DFT results

r2SCAN gives the (010) surface of LaCuO3 (Pbcm) (19.0 Å film) an electron affinity of 4.1 eV.
HISS predicts that a neutral Br vacancy (next to 1 Cd and 2 V) in a sheet of V2CdBr6 (27-atom cell) (remark: not the ground state; doubtful) has an electron affinity of 6.5 eV.
HISS predicts that the (100) surface of LiInS2 (Pna21) (10.3 Å film) has an electron affinity of 3.7 eV.
HSE06 predicts that the (001) CrBr2 surface (P42/mnm) (film thickness 9.4 Å) has an electron affinity of 4.1 eV.
HSE12s predicts that the (001) TiTaO4 surface (P21/c) (film thickness 10.1 Å) has an electron affinity of 3.5 eV.
HISS+SOC predicts that a nanosheet of ScSbSeTe2 (C2/m) (2L) has an electron affinity of 4.0 eV.
HISS predicts that the (110) monoclinic ZrO2 surface (P21/c) (film thickness 3.6 Å) has an electron affinity of 1.9 eV. Experiment gives ZrO2 (phase not stated) an electron affinity of 2.07 eV.
PBEsol predicts that a nanosheet of TeSe2 has an electron affinity of 3.9 eV.
GAM gives the (100) Ca2CuF8 surface (C2/m) (film thickness 8.9 Å) an electron affinity of 7.0 eV.
r2SCAN gives the (100) surface of Pb4SnSe5 (Immm) (8.6 Å film) an electron affinity of 3.4 eV.
PBEsol gives the (010) surface of Y2ScIn3Se6 (C2/m) (6.0 Å film) an electron affinity of 3.6 eV.
HSE06 gives the (110) surface of HgGeSe (Pmn21) (16.6 Å film) an electron affinity of 4.4 eV.
r2SCAN predicts that the (100) ordered Ga0.8Al0.2As surface (Imm2) (film thickness 6.0 Å) has an electron affinity of 4.8 eV.
HISS+SOC gives the (010) surface of Mg2CdHgSe4 (Cm) (10.7 Å film) an electron affinity of 3.9 eV.
GAM predicts that the (110) Fr2NaAsBr6 surface (Fm-3m) (film thickness 11.7 Å) has an electron affinity of 3.6 eV.
HSE06 predicts that a sheet of HfSnS4 has an electron affinity of 5.5 eV.
vdW-DF3-opt2 gives the (010) surface of Ga3Al2N2Sb3 (Cm) (3.8 Å film) an electron affinity of 3.8 eV.
r2SCAN predicts that the (11-20) ilmenite-type ZnSiO3 surface (R-3) (film thickness 7.1 Å) has an electron affinity of 3.7 eV.
r2SCAN predicts that the (100) MgCu2SiSe4 surface (I-42m) (film thickness 8.5 Å) (remark: doubtful: the cells may differ in a second way, such as a distortion that only some of them made, so their differences needn't come from the stated change) has an electron affinity of 4.4 eV.
r2SCAN predicts that the (110) Ba2AuP surface (Fm-3m) (film thickness 13.8 Å) has an electron affinity of 2.3 eV.
TASK gives a nanosheet of NiS2 an electron affinity of 4.2 eV.
MS-B86bl predicts that the (010) Hg2Zn3Se4Te surface (R3m) (film thickness 8.4 Å) has an electron affinity of 4.2 eV.
r²SCAN+rVV10 predicts that a nanosheet of orthorhombic PdS2 (2L) has an electron affinity of 4.5 eV.
HISS gives the (100) SrLa2S2F4 surface (I4/mmm) (film thickness 4.0 Å) an electron affinity of 1.7 eV.